Calculated properties

gaseous CF3NF2, name: pentafluoromethylamine
functional: binary-encounter-Bethe (BEB) theory on G0W0 levels//ωB97X-D3(BJ)
remark: not checked against measurements
total cross section for ionization by electron impact at 200 eV: 8.11 Å²
total cross section for ionization by electron impact at 500 eV: 5.47 Å²
total cross section for ionization by electron impact at 1000 eV: 3.51 Å²

gaseous MeCN, name: acetonitrile
functional: binary-encounter-Bethe (BEB) theory on G0W0 levels//ωB97X-D3(BJ)
remark: not checked against measurements
total cross section for ionization by electron impact at 200 eV: 4.95 Å²
total cross section for ionization by electron impact at 500 eV: 2.96 Å²
total cross section for ionization by electron impact at 1000 eV: 1.81 Å²

gaseous TiFCl3, name: trichlorofluorotitanium
functional: binary-encounter-Bethe (BEB) theory on G0W0 levels//ωB97X-D3(BJ)
remark: not checked against measurements
total cross section for ionization by electron impact at 200 eV: 11.0 Å²
total cross section for ionization by electron impact at 500 eV: 6.57 Å²
total cross section for ionization by electron impact at 1000 eV: 4.01 Å²

gaseous BH3, name: borane
functional: binary-encounter-Bethe (BEB) theory on G0W0 levels//ωB97X-D3(BJ)
remark: not checked against measurements
total cross section for ionization by electron impact at 200 eV: 2.32 Å²
total cross section for ionization by electron impact at 500 eV: 1.32 Å²
total cross section for ionization by electron impact at 1000 eV: 0.789 Å²

gaseous TaF4(NCO), name: tetrafluoro(isocyanato)tantalum
functional: binary-encounter-Bethe (BEB) theory on G0W0 levels//ωB97X-D3(BJ)
remark: not checked against measurements
total cross section for ionization by electron impact at 200 eV: 11.4 Å²
total cross section for ionization by electron impact at 500 eV: 7.45 Å²
total cross section for ionization by electron impact at 1000 eV: 4.72 Å²

gaseous XeF, name: xenon monofluoride
functional: binary-encounter-Bethe (BEB) theory on G0W0 levels//ωB97X-D3(BJ)
remark: not checked against measurements
total cross section for ionization by electron impact at 200 eV: 4.78 Å²
total cross section for ionization by electron impact at 500 eV: 2.86 Å²
total cross section for ionization by electron impact at 1000 eV: 1.75 Å²

gaseous (CF3)2CO, name: hexafluoroacetone
functional: binary-encounter-Bethe (BEB) theory on G0W0 levels//ωB97X-D3(BJ)
remark: not checked against measurements
total cross section for ionization by electron impact at 200 eV: 11.4 Å²
total cross section for ionization by electron impact at 500 eV: 7.65 Å²
total cross section for ionization by electron impact at 1000 eV: 4.90 Å²